First-principles data

ωB97M-V//r2SCAN+rVV10 predicts that the reaction Hf* + 4 F* + Hhfac(g) → Hf vacancy + HfF3(hfac)(g) + HF(g) at a top Hf atom (originally bonded to 5 F and 1 O) on amorphous HfO2 with 6.7 F/nm² (1.19 nm² cell) (remark: r2SCAN+rVV10 missed its lab check on which materials etch; one patch of a glass that a learned potential made; the surface is metastable, as it has a lower form) has an overall reaction energy, normalized per atom removed of 4.31 eV.
r2SCAN+rVV10 predicts that the etch reaction ZnF2(s) + PMe3(g) → ZnF2(PMe3)(g) of bulk crystalline ZnF2 in P42/mnm has an overall reaction energy, normalized per atom removed of 1.72 eV.
r2SCAN+rVV10 predicts that the etch reaction ZnO(s) + 2 iPrOH(g) → Zn(OiPr)2(g) + H2O(g) of bulk crystalline ZnO in P63mc has an overall reaction energy, normalized per atom removed of 2.04 eV.
RPBE//r2SCAN+rVV10 predicts that the reaction Al* + 3 F* + 3 Zn(C2H5)2(g) → Al vacancy + Al(C2H5)3(g) + 3 ZnF(C2H5)(g) at a top Al atom (originally bonded to 3 O and 3 F) on surface-fluorinated α-Al2O3(0001), 15.3 F nm⁻² (1.37 nm² cell) (remark: r2SCAN+rVV10 missed its lab check on which materials etch) has an overall reaction energy, normalized per atom removed of 4.59 eV.
rev-vdW-DF2//r2SCAN+rVV10 predicts that the etch reaction TiO2(s) + 4 Hhfac(g) → Ti(hfac)4(g) + 2 H2O(g) of bulk TiO2 in I41/amd (remark: only r2SCAN+rVV10 has a lab check's verdict) has an overall reaction energy, normalized per atom removed of 0.11 eV.
rev-vdW-DF2//r2SCAN+rVV10 gives the reaction Al* + 3 F* + 2 Hhfac(g) → Al vacancy + AlF(hfac)2(g) + 2 HF(g) at a top Al atom (originally bonded to 5 F) on α-phase AlF3(11-20) (1.39 nm² cell) (remark: r2SCAN+rVV10 missed its lab check on which materials etch) an overall reaction energy, normalized per atom removed of 2.69 eV.
r2SCAN+rVV10 gives the reaction Ga* + 3 F* + 2 Hhfac(g) → Ga vacancy + GaF(hfac)2(g) + 2 HF(g) at a top Ga atom (originally bonded to 5 F) on a-GaF3 (1.39 nm² cell) (remark: this method missed its lab check on which materials etch; one site of one small amorphous model) an overall reaction energy, normalized per atom removed of 2.03 eV.
rev-vdW-DF2//r2SCAN+rVV10 gives the reaction Sn* + 4 F* + 3 Al(CH3)3(g) → Sn vacancy + SnF(CH3)3(g) + 3 AlF(CH3)2(g) at a top Sn atom (originally bonded to 6 F) on SnF4(001) (1.65 nm² cell) (remark: r2SCAN+rVV10 missed its lab check on which materials etch) an overall reaction energy, normalized per atom removed of -1.12 eV.
HSE06-D3(BJ)//r2SCAN+rVV10 gives the reaction Sn* + 4 F* + 2 HCOOH(g) → Sn vacancy + SnF2(HCOO)2(g) + 2 HF(g) at a top Sn atom (originally bonded to 5 O and 1 F) on fluorinated rutile SnO2(110) slab with 9.3 surface F per nm² (1.29 nm² cell) (remark: r2SCAN+rVV10 missed its lab check on which materials etch; sensitive to the slab's thickness) an overall reaction energy, normalized per atom removed of 5.29 eV.
HSE06-D3(BJ)//r2SCAN+rVV10 gives the reaction Zr* + 4 F* + H(Me2amd)(g) → ZrF3(Me2amd)(g) + HF(g) (Me2amd = N,N'-dimethylacetamidinate) at the added Zr atom (originally bonded to 6 F) on β-ZrF4(100) with one ZrF4 adunit (1.54 nm² cell) (remark: r2SCAN+rVV10 missed its lab check on which materials etch) an overall reaction energy, normalized per atom removed of 1.87 eV.
HSE06-D3(BJ)//r2SCAN+rVV10 gives the etch reaction ZrF4(s) + 2 Hhfac(g) → ZrF2(hfac)2(g) + 2 HF(g) of bulk crystalline ZrF4 in C2/c (remark: only r2SCAN+rVV10 has a lab check's verdict) an overall reaction energy, normalized per atom removed of 1.94 eV.
ωB97M-V//r2SCAN+rVV10 predicts that the reaction Hf* + 4 F* + 2 Al(CH3)3(g) → Hf vacancy + HfF2(CH3)2(g) + 2 AlF(CH3)2(g) at a top Hf atom (originally bonded to 6 F) on amorphous HfF4 (1.39 nm² cell) (remark: r2SCAN+rVV10 missed its lab check on which materials etch; one site of one small amorphous model) has an overall reaction energy, normalized per atom removed of 3.38 eV.
r2SCAN+rVV10 gives the reaction Sc* + 3 F* + 3 HCl(g) → Sc vacancy + ScCl3(g) + 3 HF(g) at a top Sc atom (originally bonded to 5 F) on ScF3(100) slab at its fivefold-coordinated site (1.62 nm² cell) (remark: this method missed its lab check on which materials etch; the vacancy's form may be peculiar to r2SCAN+rVV10) an overall reaction energy, normalized per atom removed of 5.81 eV.
ωB97M-V//r2SCAN+rVV10 gives the reaction Y* + 3 F* + PMe3(g) → Y vacancy + YF3(PMe3)(g) at a top Y atom (originally bonded to 8 F) on (010) surface of YF3 (1.66 nm² cell) (remark: not checked against measurements) an overall reaction energy, normalized per atom removed of 5.48 eV.
rev-vdW-DF2//r2SCAN+rVV10 predicts that the etch reaction LiF(s) + 2 NH3(g) → LiF(NH3)2(g) of bulk crystalline LiF in Fm-3m (remark: only r2SCAN+rVV10 has a lab check's verdict) has an overall reaction energy, normalized per atom removed of 1.18 eV.
RPBE//r2SCAN+rVV10 gives the etch reaction InF3(s) + TMEDA(g) → InF3(TMEDA)(g) (TMEDA = tetramethylethylenediamine) of bulk crystalline InF3 in R-3c (remark: only r2SCAN+rVV10 has a lab check's verdict) an overall reaction energy, normalized per atom removed of 0.45 eV.